AgZn<sub>3</sub>InS<sub>5</sub> (P1), P = 4 GPa by PBEsol → frequency of the lowest Γ-point optical mode (negative values denote imaginary frequencies) 40.99 cm^-1, mean high-frequency relative permittivity 6.713, directionally averaged long-wavelength refractive index 2.591 [measured: AgZn3InS5 (phase not stated) at ambient pressure: refractive index 2.34 (at 1064 nm, along c, 298 K)]
In<sub>2</sub>Al<sub>2</sub>AsSb<sub>3</sub> (R3m), using the In<sub>2</sub>Al<sub>2</sub>PSb<sub>3</sub> cell parameters by MACE-MPA-0 (machine-learned potential) → frequency of the lowest Γ-point optical mode (negative values denote imaginary frequencies) 27.84 cm^-1
isokite (CaMgPO<sub>4</sub>F), applied [100]–[010] shear of +2.25% by PBEsol → frequency of the lowest Γ-point optical mode (negative values denote imaginary frequencies) 62.68 cm^-1, mean high-frequency relative permittivity 2.786, directionally averaged long-wavelength refractive index 1.669 [measured: unstrained CaMgPO4F (isokite, C2/c): refractive index 1.594 (at 589 nm, monoclinic)]
NaIr<sub>2</sub> (Fd-3m) by PET-MAD-S 1.6 (machine-learned potential) → frequency of the lowest Γ-point optical mode (negative values denote imaginary frequencies) -73.23 cm^-1
NbSSe (P3m1) by r²SCAN+D3(BJ) → frequency of the lowest Γ-point optical mode (negative values denote imaginary frequencies) 13.25 cm^-1
NiCo2Cd3 (P4/mmm), on the lattice of NiCo2Al3 by HSE06 (remark: doubtful) → frequency of the lowest Γ-point optical mode (negative values denote imaginary frequencies) 124.7 cm^-1
TaPt<sub>3</sub> (Pm-3m) by PET-OMat-S (machine-learned potential) → frequency of the lowest Γ-point optical mode (negative values denote imaginary frequencies) 94.44 cm^-1
RbAlIn2I6 (R3) by r²SCAN → frequency of the lowest Γ-point optical mode (negative values denote imaginary frequencies) 24.56 cm^-1, mean high-frequency relative permittivity 4.243, directionally averaged long-wavelength refractive index 2.060
Li<sub>3</sub>MoO<sub>3</sub>F<sub>3</sub> (R3) by r²SCAN → frequency of the lowest Γ-point optical mode (negative values denote imaginary frequencies) 162.5 cm^-1, mean high-frequency relative permittivity 2.846, directionally averaged long-wavelength refractive index 1.687, birefringence (n<sub>e</sub> − n<sub>o</sub>) -0.135
RuIr4 (R-3m) by PBEsol → frequency of the lowest Γ-point optical mode (negative values denote imaginary frequencies) 82.17 cm^-1
ordered Si<sub>0.5</sub>Ge<sub>0.5</sub> (R-3m) by r²SCAN → frequency of the lowest Γ-point optical mode (negative values denote imaginary frequencies) 60.29 cm^-1
PbTi2O5 (C2) by r²SCAN → frequency of the lowest Γ-point optical mode (negative values denote imaginary frequencies) -44.71 cm^-1
Rh3AsP (I212121) by HSE06 → frequency of the lowest Γ-point optical mode (negative values denote imaginary frequencies) 15.86 cm^-1
CaAg<sub>3</sub>Ga (I4mm) by HSE06 → frequency of the lowest Γ-point optical mode (negative values denote imaginary frequencies) 76.99 cm^-1
Sr<sub>4</sub>ZnIn (P4/mmm), +2.4% [001] uniaxial strain by r²SCAN → frequency of the lowest Γ-point optical mode (negative values denote imaginary frequencies) 31.06 cm^-1
Sc<sub>2</sub>SbTe (R-3m) by SOGGA → frequency of the lowest Γ-point optical mode (negative values denote imaginary frequencies) 122.8 cm^-1